According to CHGNet 0.3.0 (machine-learned potential), CdSn2I3Br3 in Cm (remark: doubtful: it includes the strain energy of another functional's geometry) has an energy of mixing from CdSn2I6 and CdSn2Br6 in the C2/m structure of -13.89 meV/atom.
According to hybrid DFT (HSE06), CdSn2I4Br2 in C2/m (remark: doubtful: it includes the strain energy of another functional's geometry) has an energy of mixing from CdSn2I6 and CdSn2Br6 in the C2/m structure of 1.616 meV/atom.